Computed values

Within r2SCAN, the bound He–vacancy pair, with the vacancy on the Si site, in NiSi [No. 62] (He next to 6 Ni and 4 Si) is found to have a shortest helium-nickel distance of 2.37 Å, a shortest helium-silicon distance of 2.70 Å and an off-centre distance of helium from the closest ideal silicon site (vacated) of 0.23 Å.
Within r2SCAN, an O atom (bonded to 1 In and 2 Ga; 3.91 Å from the defect) at an O vacancy holding one H (charge +1; as H on metal; the missing O was bonded to 2 In and 1 Ga; nearest metals Ga at 1.9 Å, In at 2.1 Å, In at 2.5 Å, Ga at 3.5 Å and In at 3.5 Å) in amorphous InGaZnO4 (cooled at 270 K/ps) (remark: not checked against measurements; a learned potential made the glass; without the cell's charged background, about 0.2 eV higher per unit of positive charge; with the core hole its sign may differ) is found to have an initial-state O 1s binding energy relative to the average for oxygen in the defect-free film of 0.05 eV and an O 1s binding energy shift without final-state effects, relative to the same atom in the absence of the defect of -0.04 eV.
Within PBEsol, Ge-substituted Pca2₁ Hf₀.₅Zr₀.₅O₂, 6.25% of cation sites (clamped to the polar phase's (001) plane at +3% biaxial strain, in its own lowest orientation, one quasi-random Hf15Zr15Ge2O64 cell) (remark: not checked against measurements; the best-oriented polar phase is strongly distorted) is found to have an E − E(monoclinic film) of 76.4 meV per formula unit.
The band of the antisymmetric N-H stretch of NH2 bonded to N and Ru (one mode per cell) at the reacting site after the step N2H4 → NHNH2* + H* (N2H4 dissociates at a bond to H) on bare Ru(0001) (1.0 nm² cell) was studied in PBEsol (remark: such values missed their lab check in r2SCAN+rVV10; the product may have lower forms), where its harmonic vibrational frequency equals 3356 cm⁻¹.
Within optB88-vdW//r²SCAN+rVV10, the reaction [C4H9O3P]H* + HfCp2Me2 → [C4H9O3P]Hf(C5H5)2Me* + CH4 (HfCp2Me2 = bis(cyclopentadienyl)dimethylhafnium) at a full inhibitor layer of butylphosphonic acid (bound by BuPO3H2 → PC4H10O3* + ½ H2; 5.4 per nm²), less one molecule per cell, on clean W(110) (1.48 nm² cell) (remark: not checked against measurements; its electronic state is in doubt; the reference layer relaxed to a lower form) is found to have an activation barrier relative to the adsorbed state of 1.88 eV.
Within r2SCAN, silicon-site iron in zinc-blende Si₀.₅Ge₀.₅ (an ordered alloy, net spin 5 μB at charge -1 and 4 μB at charge -2) (remark: one charge would lose its carrier to a band; such values missed their lab check) is found to have an energy released on relaxing charge state -1 from the equilibrium geometry of charge state -2 to its own of 0.05 eV, a dimensionless Huang–Rhys coupling constant S for the defect relaxing in charge state -1 from its charge -2 geometry of 2.1, an accepting-mode phonon energy ħΩ for charge state -1, along the -1/-2 configuration coordinate of 23 meV, an energy released on relaxing charge state -2 from the equilibrium geometry of charge state -1 to its own of 0.05 eV, a dimensionless Huang–Rhys coupling constant S for the defect relaxing in charge state -2 from its charge -1 geometry of 2.1 and an accepting-mode phonon energy ħΩ for charge state -2, along the -1/-2 configuration coordinate of 23 meV.
Within scalar-relativistic r²SCAN, the Na–Tc pair (neutral atoms, isolated) (lowest electronic state found, the interaction energy over the bare nuclei's repulsion) (remark: not checked against measurements) is found to have a screening function χ at an internuclear separation of 0.2 Å of 0.260, a screening function χ at an internuclear separation of 0.25 Å of 0.201, a screening function χ at an internuclear separation of 0.3 Å of 0.157, a screening function χ at an internuclear separation of 0.35 Å of 0.125, a screening function χ at an internuclear separation of 0.4 Å of 0.103 and a screening function χ at an internuclear separation of 0.45 Å of 0.0849.
Within optB88-vdW//rev-vdW-DF2, O atom transfer from adsorbed CO₂ to the Si-terminated Mo₃Si(110) surface, leaving CO* (remark: the same calculation in rev-vdW-DF2 missed its lab check) is found to have an activation energy from the adsorbed reactant of 0.30 eV and an E_TS relative to the gas-phase reactant of -0.15 eV.
O interstitial in amorphous Ga-Zn-O (Ga:Zn = 1:5) (at a site where it rests at charge 0 as a peroxide ion, with O bonded to Zn at 2.03 Å, Zn at 2.04 Å, Zn at 2.06 Å, and O bonded to Zn at 1.93 Å, Zn at 2.10 Å, Fermi level at the conduction band minimum, against ½O2) was studied in HSE06 (relaxed in HSE06) (remark: a learned potential made the glass; not checked against measurements, and a related check on crystals missed; one site in one model), where its formation energy at charge 0 equals 0.63 eV, its formation energy at charge -1 equals -0.09 eV and its formation energy at charge -2 equals -1.23 eV.
*SiH₃OH → *SiH₂OH + *H on t-WSi₂(112) (tetragonal phase, Si-terminated) was studied in r²SCAN+rVV10//rev-vdW-DF2 (remark: the same calculation in rev-vdW-DF2 missed its lab check), where its activation energy from the adsorbed reactant equals 0.45 eV and its E_TS relative to the gas-phase reactant equals -0.27 eV.
Within PBE0-D3(BJ)//ωB97X-D3(BJ), the gas-phase dissociative electron attachment e⁻ + GeMe3(O2CH) → GeMe2(O2CH)⁻ (rearranged) + CH3 (remark: not checked against measurements) is found to have a thermodynamic threshold energy at 0 K of 1.38 eV.
Interstitial Pd in PdSi [Pnma] was studied in RPBE (remark: not checked against measurements), where its effective E_f of the defect in stoichiometric material at 300 °C equals 1.90 eV.
Within r²SCAN+rVV10//rev-vdW-DF2, RhZn13 [C2/m] (remark: not checked against measurements) is found to have a ΔH_f(298 K), harmonic approximation of -0.141 eV/atom.
Interstitial C in C [Fd-3m] (charge +1, spin 1/2, about D2 symmetry, nucleus: C with 4 C at 1.49 to 1.55 Å, 2.23 Å from the atom with the most spin, mean of 4 alike) was studied in r²SCAN on HSE06 geometries (remark: in a test radical the isotropic part was over 25% off the all-electron value), where its A_iso(¹³C) equals 29.1 MHz and its axial component b of the carbon-13 hyperfine tensor (A∥ = a + 2b) equals 4.16 MHz.
Within TASK, NiAs-type CuSn (remark: not checked against measurements) is found to have a ballistic-limit conductance per cross-sectional area, current crossing the (0001) plane of 0.806 ×10¹⁵ S/m², a ballistic-limit conductance per cross-sectional area, current crossing the (101̄0) plane of 0.839 ×10¹⁵ S/m², a ballistic-limit conductance per cross-sectional area, current crossing the (112̄0) plane of 0.841 ×10¹⁵ S/m², a ballistic-limit conductance per cross-sectional area, current crossing the (101̄1) plane of 0.813 ×10¹⁵ S/m² and a direction-averaged specific Sharvin conductance of 0.813 ×10¹⁵ S/m².
CHCHC* → CCHC* + H* on Co(0001) was studied in r²SCAN+rVV10//rev-vdW-DF2 (remark: not checked against measurements), where its ΔE_rxn (species adsorbed separately) equals 0.21 eV.
the C–Sn pair (neutral atoms, isolated) (lowest electronic state found, relative to the separate atoms) was studied in scalar-relativistic ωB97M-V (remark: not checked against measurements), where its potential energy of interaction with the atoms 0.15 Å apart equals 9862.0 eV, its potential energy of interaction with the atoms 0.2 Å apart equals 5776.8 eV, its potential energy of interaction with the atoms 0.25 Å apart equals 3608.1 eV, its potential energy of interaction with the atoms 0.3 Å apart equals 2365.4 eV, its potential energy of interaction with the atoms 0.35 Å apart equals 1627.8 eV and its potential energy of interaction with the atoms 0.4 Å apart equals 1168.9 eV.
gaseous TaCl3(OMe) (name: trichloro(methoxo)tantalum) was studied in binary-encounter-Bethe (BEB) theory on Hartree-Fock orbitals with an ωB97M-V threshold (remark: not checked against measurements; Hartree-Fock's electronic state may differ from DFT's), where its electron-impact TICS at 8 eV equals 0.0714 Å², its electron-impact TICS at 10 eV equals 0.304 Å², its electron-impact TICS at 12 eV equals 0.509 Å², its electron-impact TICS at 15 eV equals 1.91 Å², its electron-impact TICS at 20 eV equals 5.86 Å² and its electron-impact TICS at 30 eV equals 11.4 Å².
An O atom (bonded to 1 Ga and 3 Zn; 3.49 Å from the defect) at an O vacancy holding one H (charge -1; as H on metal; the missing O was bonded to 2 Ga and 2 Zn; nearest metals Zn at 1.9 Å, Ga at 2.1 Å, Ga at 2.1 Å, Zn at 2.2 Å and Zn at 3.2 Å) in amorphous gallium zinc oxide with an atomic Ga:Zn ratio of 1:1 was studied in LAK on r²SCAN geometries (remark: such values missed their lab check; a learned potential made the glass; metals trap two of the electrons, and in HSE06 such forms are almost never as stable as charge +1), where its C_Q (e²qQ/h) of ¹⁷O equals -2.15 MHz.
Within DD-r²SCAN, hafnium-site sodium in monoclinic HfO₂ [No. 14] (net spin 2 μB at charge +1 and 1 μB at charge 0) (remark: the same atoms are lower as another defect; such values missed their lab check) is found to have an E_em for electron capture at q = +1 (vertical, if radiative) of 3.89 eV.
a Ge dangling bond back-bonded to three Ge atoms near the GeO₂/Ge(001) interface (0.9 Å into the Ge from interface 1, total charge 0, reaction: Ge• + H2 → Ge-H + H) was studied in RPBE (remark: one path at one site in one model; the end is hardly a minimum; not checked against measurements), where its E_FS relative to neutral DB + H₂(g) equals 2.05 eV.
Within harmonic transition-state theory on optB88-vdW//rev-vdW-DF2, the step in which adsorbed NH₃ and adsorbed Cl react to give adsorbed NH₂ and adsorbed HCl on Hf/N-terminated HfN(100) (remark: the same calculation in rev-vdW-DF2 missed its lab check on barriers; the program warned about an electronic state; freeing the products takes more than this barrier; a lower minimum lies just before the saddle; a reactant or product has no intact minimum) is found to have a lg(k_f/s⁻¹) at 200 °C, site-normalised, unit coverages of -7.5, a lg(k_f/s⁻¹) at 300 °C, site-normalised, unit coverages of -4.1 and a lg(k_f/s⁻¹) at 400 °C, site-normalised, unit coverages of -1.6.
Hf₀.₅Zr₀.₅O₂:(Lu,Ta) in the polar Pca2₁ phase, on 6.25% and 6.25% of cation sites respectively (stress-free, one quasi-random Hf14Zr14Lu2Ta2O64 cell) was studied in r²SCAN+rVV10, where its mean Z* of Lu equals 3.91 e, its mean Z* of Hf equals 5.26 e, its mean Z* of Zr equals 5.34 e, its mean Z* of Ta equals 6.24 e and its mean Z* of O equals -2.64 e.
bulk InP (F-43m) in which Bi substitutes for 6.25% of the P (N_Bi = 1.2×10²¹ cm⁻³) (periodic array of neutral dopants, at the undoped r2SCAN+rVV10 lattice, no spin-orbit coupling) was studied in r2SCAN (remark: not checked against measurements), where its ΔE on doping of the lowest split VBM level equals -0.670 eV, its share of the valence-band-edge spectral weight in the lowest split level equals 12 %, its doping-induced shift of the second-lowest VBM-derived level equals 0.191 eV and its second-lowest-sublevel spectral weight of the split valence band edge E_v equals 86 %.
Within PBEsol on r²SCAN geometries, vacancy-assisted platinum migration in RuAl [No. 221] (on Al's site, paired with a vacancy of Al, rich limits set by the pure elements or spontaneous vacancies, ignoring other compounds) (remark: the same calculation in r2SCAN missed its lab check; a lower, disordered structure isn't counted; a structure wasn't relaxed in its final electronic state; an upper bound; the vacancy wasn't relaxed in its final electronic state; diffusion in real samples may be far faster) is found to have an activation energy for diffusion including vacancy formation in the ruthenium-rich limit of 5.62 eV and an activation energy for diffusion including vacancy formation in the aluminum-rich limit of 6.87 eV.
Within PBE0-D3(BJ), the gas-phase reaction [WCl5]2 → 2 WCl5 (remark: not checked against measurements; a ground state's spin is unsure; spin-orbit coupling is treated only roughly) is found to have a ΔH_298K of dissociation of 72.0 kJ/mol and a molar reaction entropy Δ_rS_m at 298 K and 1 bar of 199 J/(mol K).
Within RPBE, H₂S on the bare IrO₂(110) surface (coverage 0.83 per nm², intact) (remark: the same calculation in r2SCAN+rVV10 missed its lab check; the thin slab distorts; at best metastable, as a reacted form is lower in r2SCAN+rVV10) is found to have a ΔE_ads (negative means binding) of -1.30 eV.
Within a collision-limit estimate on CCSD(T)//PBE0-D3(BJ), the gas-phase reaction AlBr → Al + Br (remark: not checked against measurements) is found to have an upper-limit estimate of log10(k_∞ / s⁻¹) at T = 200 °C of -32.6, an upper-limit estimate of log10(k_∞ / s⁻¹) at T = 300 °C of -24.2 and an upper-limit estimate of log10(k_∞ / s⁻¹) at T = 400 °C of -18.4.
Within r2SCAN, Cl on O's site next to interstitial O in monoclinic ZrO2 [P21/c] (charge -1, on the O site with 3 Zr at 2.05 to 2.16 Å) (remark: such values missed their lab check, which had only other elements) is found to have a Zr 3d initial-state CLS (binding-energy scale, perfect-crystal reference) of one atom at a distance of 2.0 Å from the defect centre of -0.08 eV, a Zr 3d initial-state CLS (binding-energy scale, perfect-crystal reference) of one atom at a distance of 2.1 Å from the defect centre of -0.04 eV, a Zr 3d initial-state CLS (binding-energy scale, perfect-crystal reference) of one atom at a distance of 2.5 Å from the defect centre of 0.07 eV, a Zr 3d initial-state CLS (binding-energy scale, perfect-crystal reference) of one atom at a distance of 3.3 Å from the defect centre of 0.06 eV and a Zr 3d initial-state CLS (binding-energy scale, perfect-crystal reference) of one atom at a distance of 3.8 Å from the defect centre of -0.01 eV.
The reaction O-H* + MoCl5 → O-MoCl4* + HCl at a full inhibitor layer of trimethoxy(propyl)silane (bound by Si(nPr)(OMe)3 + H* → SiC5H13O2* + CH4O; 2.8 per nm²) on amorphous SiO2 with 4.1 OH per nm² (1.45 nm² cell, gas at 10 Pa) was studied in transition-state theory on r²SCAN+rVV10 (remark: not checked against measurements; a higher saddle may lie on the way; one patch of a glass that a learned potential made; the slab has a lower form; with estimated vibrations), where its log10 A (s⁻¹), reaction from the adsorbed state, 400 °C equals 12.2 and its log10 of the first-order rate constant for reaction of the adsorbed species, in s⁻¹, at 400 °C equals -9.7.
A Zn atom (neighbours O at 1.92, 1.95 and 1.98 Å; H at 1.63 Å; nearest metal Zn at 2.82 Å; 1.63 Å from the defect) at an O vacancy holding two H (charge +1; as two H on metals; the missing O was bonded to 1 In and 3 Zn; nearest metals Zn at 1.9 Å, Zn at 2.1 Å, Zn at 2.2 Å, In at 2.4 Å and Zn at 3.0 Å) in amorphous indium zinc oxide with an atomic In:Zn ratio of 1:3 was studied in LAK on r²SCAN geometries (remark: a learned potential made the glass; the structure isn't a minimum in HSE06; the isotropic part lacks core polarization; this form is never the stable one in HSE06), where its A_iso(⁶⁷Zn) equals 24.8 MHz, its smallest-magnitude principal value of the ⁶⁷Zn hyperfine tensor equals 17.8 MHz, its intermediate-magnitude principal component of the zinc-67 hyperfine interaction equals 21.9 MHz and its principal value of A(⁶⁷Zn) with the largest magnitude equals 34.6 MHz.
the gas-phase reaction ZnCl(hfac) → ZnCl + hfac (hfac: hexafluoroacetylacetonato) was studied in a collision-limit estimate on PBE0-D3(BJ) (remark: not checked against measurements), where its upper-limit estimate of log10(k_∞ / s⁻¹) at T = 200 °C equals -24.8, its upper-limit estimate of log10(k_∞ / s⁻¹) at T = 300 °C equals -17.0 and its upper-limit estimate of log10(k_∞ / s⁻¹) at T = 400 °C equals -11.5.